Calculated properties

sapphire (Al2O3), Ga–O complex (Ga_Al–O_i), charge +1, spin 1/2, about C1 symmetry, nucleus: Ga with 5 O at 1.82 to 2.07 Å, part of the defect, 2.5 Å from the atom with the most spin; DD-PBE0 on HSE06 geometries; ⁶⁹Ga nuclear quadrupole coupling eQV_zz/h: 23.8 MHz; N↑ − N↓ in the atom's Voronoi cell: -0.003 electrons
PtAl2 (space group Fm-3m), vacancy-mediated migration of La, substitutional on the Al site, paired with V_Al; r2SCAN (remark: not checked against measurements; activation energies built on it missed their lab check); barrier to long-range 3D migration: 1.47 eV
Ta2C (space group P-3m1), interstitial Cl, most stable site, Cl taken from HCl with release of H2; PBEsol on rescaled r2SCAN geometries (remark: not checked against measurements; the lowest interstitial has a host atom off its site, which may take a high barrier to reach; in the undisturbed crystal it would dissolve less, bind to vacancies more strongly and perhaps move faster); E_sol (no ZPE): 4.58 eV; solution energy E_sol with r²SCAN ZPE: 4.60 eV
chd* → cyclo[CH2CHCHCHCHCH]* + H* on the (0001) facet of Ru precovered with 5.9 CH3 per square nanometre, 1.02 nm² cell, chd: 1,3-cyclohexadiene; harmonic transition-state theory on optB88-vdW//rev-vdW-DF2 (remark: the same calculation in rev-vdW-DF2 missed its lab check on clean surfaces' barriers; any barrier to entering the layer is left out; may be too fast, as any rise to the separated fragments isn't counted); log10 of the reactive sticking coefficient at 300 °C, neglecting site blocking by the layer: 0.0
ZnO, Ir incorporated on the Zn sublattice (Ir_Zn), charge 0, spin 3/2, about C3v symmetry, nucleus: O with 3 Zn at 1.96 to 1.97 Å and 1 Ir at 2.15 Å, 2.15 Å from the atom with the most spin, mean of 3 alike; HSE06; ¹⁷O HFC principal value Aii (lowest in magnitude): -18.2 MHz; ¹⁷O A-tensor eigenvalue of intermediate magnitude: -18.3 MHz; ¹⁷O HFC principal value Aii (greatest in magnitude): -29.2 MHz; A_iso^core(¹⁷O): 5.83 MHz
amorphous InGaZnO_x (In/Ga/Zn molar ratio 1/1/4), In atom (with a share of the trapped electrons; neighbours O at 2.12, 2.19 and 2.23 Å; nearest metal Zn at 2.57 Å; 3.89 Å from the defect) at an O vacancy holding one H (charge -1; as H on metal; the missing O was bonded to 1 In and 3 Zn; nearest metals Zn at 1.7 Å, Zn at 1.9 Å, Zn at 2.0 Å, In at 2.4 Å and Zn at 3.6 Å); HSE06 on r2SCAN geometries (remark: such values missed their lab check, which had only other elements; a learned potential made the glass; it may ionize in a larger cell; metals trap two of the electrons, and in HSE06 such forms are almost never as stable as charge +1; includes a lasting rearrangement of the glass; the sign means little, as η is near 1); quadrupole coupling constant C_Q of ¹¹⁵In: -240 MHz; quadrupolar asymmetry: 0.96
O vacancy in the near-interface region of SiO2 on polar-face Al0.25Ga0.75N, depth 2.7 Å in a-SiO2 from interface 2 with the N face (000-1) of Al0.25Ga0.75N, site with 2 Si neighbours; TASK (remark: one site in one model; a metastable level in HSE06; not converged with the cell's size; the same calculation in HSE06 missed its lab check); (+1/0) charge transition level above the VBM of Al0.25Ga0.75N: 2.13 eV
(101) surface of α-cristobalite SiO2 with 4.9 Q³ silanols/nm², band of the Si-O stretch of O bonded to La and Si (the higher in wavenumber of 2 such; one mode per cell) at the reacting site after the step La-O-H* + Hf(NMe2)4 → La-O-Hf(NMe2)3* + HNMe2 (earlier: LaCp3 binds at O-H and loses Cp as CpH, then H2O replaces the grafted group's Cp with OH, releasing CpH (twice)), slab model with a cell area of 1.6 nm²; PBEsol (remark: such values missed their lab check in r2SCAN+rVV10; another conformer than in r2SCAN+rVV10; other bonds also changed, which the equation doesn't show; the product may have lower forms); harmonic frequency: 1010 cm-1